{"formula": "As1 Cu2 P1 Sr2", "sg": "No. 187", "xc": "r²SCAN", "real part of the relative permittivity at 633 nm": 21, "imaginary part of the dielectric function at 633 nm": 8.0}
{"formula": "LaYRu2Si4 (lanthanum yttrium ruthenium silicide)", "sg": "No. 6", "xc": "r²SCAN", "real part of the relative permittivity at 633 nm": 7.3, "imaginary part of the dielectric function at 633 nm": 14}
{"formula": "RbLi2Au2Sb2 (rubidium lithium gold antimonide)", "sg": "No. 166", "xc": "r2SCAN+rVV10", "real part of the relative permittivity at 633 nm": -0.11, "imaginary part of the dielectric function at 633 nm": 8.6}
{"formula": "intermetallic BaPtCuGa5", "sg": "No. 44", "xc": "r²SCAN", "real part of the relative permittivity at 633 nm": -9.2, "imaginary part of the dielectric function at 633 nm": 25}
{"formula": "intermetallic Sc3AgAu2", "sg": "No. 123", "xc": "r²SCAN", "real part of the relative permittivity at 633 nm": -3.0, "imaginary part of the dielectric function at 633 nm": 5.6}
{"formula": "Pd2Pt8Ge (palladium platinum germanide)", "sg": "No. 12", "xc": "r²SCAN", "real part of the relative permittivity at 633 nm": -16, "imaginary part of the dielectric function at 633 nm": 26}
{"formula": "Ba2Zn4InGe3 (barium zinc indium germanide)", "sg": "No. 115", "xc": "r²SCAN", "real part of the relative permittivity at 633 nm": 6.5, "imaginary part of the dielectric function at 633 nm": 19}
{"formula": "intermetallic LaYMg", "sg": "No. 107", "xc": "r²SCAN", "real part of the relative permittivity at 633 nm": -4.7, "imaginary part of the dielectric function at 633 nm": 22}
{"formula": "Se1 Te1 Ti1", "sg": "No. 11", "xc": "r2SCAN+rVV10", "real part of the relative permittivity at 633 nm": 3.0, "imaginary part of the dielectric function at 633 nm": 7.5}
{"formula": "MnCoAs (manganese cobalt arsenide)", "sg": "No. 189", "xc": "r²SCAN", "real part of the relative permittivity at 633 nm": 3.0, "imaginary part of the dielectric function at 633 nm": 21}
{"formula": "intermetallic Zr2Zn2InGa", "sg": "No. 187", "xc": "r²SCAN", "real part of the relative permittivity at 633 nm": 4.0, "imaginary part of the dielectric function at 633 nm": 19}
{"formula": "Ni8PdP2", "sg": "P-1", "xc": "r²SCAN", "real part of the relative permittivity at 633 nm": -5.6, "imaginary part of the dielectric function at 633 nm": 19}
{"formula": "intermetallic Ba3Sr2Mg2Au4", "sg": "No. 164", "xc": "r2SCAN+rVV10", "real part of the relative permittivity at 633 nm": -10, "imaginary part of the dielectric function at 633 nm": 9.0}
{"formula": "Ti2TaGe2 (titanium tantalum germanide)", "sg": "No. 127", "xc": "r²SCAN", "real part of the relative permittivity at 633 nm": 3.9, "imaginary part of the dielectric function at 633 nm": 18}
{"formula": "intermetallic SrRhAl4", "sg": "No. 51", "xc": "r²SCAN", "real part of the relative permittivity at 633 nm": 5.0, "imaginary part of the dielectric function at 633 nm": 27}
{"formula": "TiAuZn", "sg": "P63/mmc", "xc": "r²SCAN", "real part of the relative permittivity at 633 nm": -6.9, "imaginary part of the dielectric function at 633 nm": 22}